{"compound": "reaction of SiHF₂N(CH₃)₂ with HF to form SiF₃N(CH₃)₂ and H₂ in the gas phase", "method": "PBE0-D3(BJ)//ωB97X-D3(BJ)", "remark": "the same calculation in ωB97M-V missed its lab check on activation energies", "ΔH‡(298 K) relative to separated reactants on the singlet surface [kJ mol⁻¹]": 97.3}
{"compound": "α-cristobalite SiO2(101) with 4.9 single silanols per nm²", "system": "band of the O-H stretch of hydrogen-bonded OH bonded to Si (one mode per cell) at the reacting site before the step O-HfCl2(OH)* + H2O → O-HfCl(OH)2* + HCl (earlier: HfCl4 binds at O-H and loses Cl as HCl, then H2O replaces the grafted group's Cl with OH, releasing HCl), 1.6 nm² cell", "method": "rev-vdW-DF2", "⟨d⟩ of the stretching bonds [Å]": 0.991}
{"compound": "amorphous InGaZnO_x (In/Ga/Zn molar ratio 1/3/6)", "system": "O atom (bonded to 1 Ga and 2 Zn at 1.80 to 2.00 Å), no defects, quench #6", "method": "LAK on r2SCAN geometries", "remark": "such values missed their lab check; a learned potential made the glass", "oxygen-17 quadrupolar coupling C_Q [MHz]": 4.00}
{"compound": "MgAl₂O₄ spinel", "system": "interstitial W (Wᵢ)", "method": "hybrid DFT (HSE06)", "remark": "a lower state may be missing; the guest may have taken a host atom's site; spin-orbit coupling matters here, and is left out; less sure for a partly filled d or f shell; an unsure finite-size correction; the host's gap may be too narrow; this method missed its lab check", "(5+/6+) transition level above the valence band [eV]": 0.88, "(5+/6+) transition level below the conduction band [eV]": 6.30}
{"compound": "metathesis reaction RuF₅ + AlI₃ → RuF₄I + AlFI₂ in the gas phase", "method": "PW6B95-D3(BJ)//ωB97X-D3(BJ)", "remark": "not checked against measurements", "ΔrH(298 K) [kJ mol⁻¹]": -154.8}
{"compound": "sinoite (Si₂N₂O)", "system": "P dopant on a Si site (P_Si), total spin moment of 0 μB in the +1 charge state and 1 μB in the 0 charge state", "method": "DD-r2SCAN + one-dimensional multiphonon theory with HSE06 coupling", "remark": "one charge is never the lowest (negative U); the carrier changes its orbital on the way; from an extrapolated curve; other routes probably dominate; such values missed their lab check badly, and real capture can be far faster", "direct nonradiative multiphonon electron capture cross section at T = 300 K, initial charge state +1 [cm²]": 7.5e-14}
{"compound": "gas-phase oxygen transfer TaHCp2 + N2O → TaH(O)Cp2 + N2", "method": "ωB97M-V//ωB97X-D3(BJ)", "Eckart tunneling correction factor for the highest transition state on the singlet pathway at 100 °C": 1, "Eckart tunneling correction factor for the highest transition state on the singlet pathway at 200 °C": 1, "Eckart tunneling correction factor for the highest transition state on the singlet pathway at 300 °C": 1, "Eckart tunneling correction factor for the highest transition state on the singlet pathway at 400 °C": 1}
{"compound": "amorphous InGaZnO_x (In/Ga/Zn molar ratio 5/1/3)", "system": "In atom (bonded to 6 O; 3.64 Å from the defect) at an O vacancy (charge +2; the missing O was bonded to 1 In, 1 Ga and 1 Zn; nearest metals Ga at 1.8 Å, Zn at 2.1 Å, In at 2.4 Å, Zn at 3.3 Å and In at 3.4 Å)", "method": "LAK on r2SCAN geometries", "remark": "such values missed their lab check, which had only other elements; a learned potential made the glass", "C_Q(¹¹⁵In) [MHz]": -201}
{"compound": "AlH2(Me-amd) adsorbed on Al-terminated Ni2Al3(10-11)", "system": "Me-amd: N,N'-dimethylacetamidinate", "method": "RPBE//rev-vdW-DF2", "remark": "the same calculation in rev-vdW-DF2 missed its lab check on binding energies", "harmonic-oscillator adsorption free energy at 10 Pa, 200 °C [eV]": 0.43, "harmonic-oscillator adsorption free energy at 10 Pa, 300 °C [eV]": 0.78, "harmonic-oscillator adsorption free energy at 10 Pa, 400 °C [eV]": 1.13}
{"compound": "Ti₂N", "space_group": "P4₂/mnm", "system": "anti-rutile-type structure, in tension along [001], other stresses relaxed", "method": "DFT (r2SCAN)", "elastic strain energy per atom under a tensile strain of 1% [meV/atom]": 1.6, "elastic strain energy per atom under a tensile strain of 2.5% [meV/atom]": 9.5, "elastic strain energy per atom under a tensile strain of 5% [meV/atom]": 35.6, "elastic strain energy per atom under a tensile strain of 7.5% [meV/atom]": 75.0, "elastic strain energy per atom under a tensile strain of 10% [meV/atom]": 124.2, "elastic strain energy per atom under a tensile strain of 12.5% [meV/atom]": 180.8}
{"compound": "product complex of the gas-phase protolysis Pt(MeCp)(CH3)3 + PH3 → Pt(CH3)3(PH2) + MeCpH", "system": "singlet; MeCpH: 1-methylcyclopentadiene", "method": "ωB97X-D3(BJ)", "d(H–C) for the bond formed by the reaction [Å]": 1.10, "MBO of the H–C bond that forms in the reaction": 0.92}
{"compound": "amorphous Si3N4 with 4.3 F and 4.3 NH per nm²", "system": "O atom (in O2; bonded to O, and to Si of the surface) of reacted O2 (split into O (on N) and O (on Si)), coverage 0.86 per nm²", "method": "r2SCAN ΔSCF on r2SCAN+rVV10 geometries", "remark": "not checked against measurements; one small patch, and a learned potential made the glass; the surface is metastable, as it has a lower form; other products may be lower", "initial-state term of ΔEB(O 1s) relative to O attached to 2 H in H₂O gas [eV]": 0.60}
{"compound": "nitrogen-vacancy–fluorine complex near the interface of Al₂O₃-capped GaN(0001)", "system": "4.1 Å deep in GaN, interface 1, Ga-face (0001) GaN/Al₂O₃", "method": "hybrid DFT (HSE06)", "remark": "one site in one model; this method missed its lab check", "isotropic 69Ga hyperfine splitting constant of the atom bearing the most spin density, in the +1 charge state [MHz]": 1586.2}
{"compound": "2H-AlN", "system": "vacancy–Hf defect pair (V_N–Hf_Al), charge -1, spin 1/2, about C1 symmetry, nucleus: Al with 3 N at 1.93 to 1.96 Å, 2.84 Å from the atom with the most spin", "method": "r2SCAN on HSE06 geometries", "remark": "the isotropic part lacks core polarization", "²⁷Al isotropic hyperfine coupling constant [MHz]": 194, "²⁷Al anisotropic hyperfine constant b (A∥ = a + 2b) [MHz]": 14.9}
{"compound": "isolated Fe adatom on fully H-terminated diamond(111), one H per top C atom", "method": "r2SCAN+rVV10", "remark": "this method missed its lab check on barriers; the search for paths was incomplete", "adatom migration barrier for hopping in the most favorable direction [eV]": 0.006}
{"compound": "interstitial O at the 180° domain wall on (100) in polar orthorhombic (Pca21) Hf₀.₅Zr₀.₅O₂", "system": "opposite tetragonal pattern on the two sides of the wall, polar layers matched, alternating cation layers along c, in the -2 charge state, at (0, 0, 0.5) of the non-polar parent cell, 51 Å² wall area per defect", "method": "LDA on r2SCAN+rVV10 geometries", "remark": "not checked against measurements; uncorrected for its images' field, which can attract the wall", "absolute energy difference between the two domains [eV]": 0.006}
{"compound": "amorphous phase of Hf₂Si₂O₅N₂", "system": "reaction Si-O + NH3 → Si-NH2 + H-O of one molecule with one Si-O bond, averaged over 3 representative bonds", "method": "PBE0-D3(BJ) on r2SCAN+rVV10 geometries", "remark": "barely checked against measurements; a learned potential made the glass; probably about 0.2 eV too low, to judge by coupled cluster on molecules; the search is unsure in glasses with a metal; a higher saddle may lie on the way; includes the molecule's move from another atom, where it may react more easily; at some sites a higher saddle may lie on the way", "E_act with respect to the molecule's most favorable state next to the bond [eV]": 1.90}
{"compound": "added Au atom in a-InGaZnO₄", "system": "charge q = +3, EF − E_VBM = Eg/2, mean of the per-cell minimum-energy sites", "method": "r2SCAN+rVV10 on r2SCAN geometries", "remark": "not checked against measurements; a learned potential made the glass", "E_sol vs. bulk Au [eV]": 1.28, "dissolution energy with respect to a free Au atom [eV]": -2.54}
{"compound": "the reactant complex of the gas-phase protolysis GaF2I + HI → GaFI2 + HF", "system": "singlet", "method": "ωB97X-D3(BJ)", "Ga–F distance (bond broken in the reaction) [Å]": 1.76, "Mayer bond order (MBO) of the Ga–F bond cleaved during the reaction": 0.96, "H–I distance (bond broken in the reaction) [Å]": 1.61, "Mayer bond order (MBO) of the H–I bond cleaved during the reaction": 0.96, "d(Ga–I) for the bond formed by the reaction [Å]": 2.81, "MBO of the Ga–I bond that forms in the reaction": 0.35}
{"compound": "ordered Mg₀.₅Zn₀.₅Se", "space_group": "P-4m2", "system": "Pt dopant on a Mg site (Pt_Mg), ordered alloy", "method": "r2SCAN+rVV10", "remark": "this charge state isn't settled", "Q_Bader(Pt), q = +2 [e]": 0.13, "Q_Bader(Pt), q = +1 [e]": 0.19}
{"compound": "wurtzite GaN", "space_group": "P6₃mc", "system": "Mn dopant on a Ga site (Mn_Ga), q = +2, 2 unpaired spins", "method": "DFT (r2SCAN)", "manganese–nitrogen distance for the 4 closest nitrogen neighbors [Å]": 1.82, "spring constant along the Mn–N axis for each of the 4 nearest N atoms [eV/Å²]": 11.8}
{"compound": "amorphous InGaZnO_x (In/Ga/Zn molar ratio 3/2/1)", "system": "O atom (bonded to 3 In; 2.95 Å from the defect) at interstitial H (charge -1; as H on metal; nearest metals Zn at 1.7 Å, In at 1.8 Å, In at 2.6 Å, In at 3.3 Å and Ga at 3.7 Å)", "method": "DFT (r2SCAN)", "remark": "such values missed their lab check; a learned potential made the glass; usually not the lowest form at this charge", "oxygen-17 quadrupolar coupling C_Q [MHz]": 4.32, "quadrupolar asymmetry parameter ηQ": 0.08}
{"compound": "SiH₃I* → SiH₂I* + H* on the Ni/Si-terminated NiSi(010) surface (lattice parameters b < a < c)", "method": "rev-vdW-DF2", "remark": "this method missed its lab check; it probably has a faster way to split", "forward activation barrier from the adsorbed reactant [eV]": 0.07, "saddle-point energy with respect to the gaseous reactant [eV]": -1.10}
{"compound": "silicon (001) (clean, 2x1 reconstruction)", "system": "gain peak (mostly the symmetric Ge-H stretch of GeH2 bonded to Ge) in the infrared difference spectrum (after less before, reacting groups only, field normal to the surface, 20 cm-1 line width) of the step Ge2H6(g) → Ge2H5* + H* (at neighbouring atoms of two dimers in one row (bare Si and bare Ge)), computational cell 2.4 nm² in area", "method": "r2SCAN+rVV10", "remark": "not checked against measurements; the product may have lower forms", "ΔIIR gained per cell (equal-height single line) [km/mol]": 36}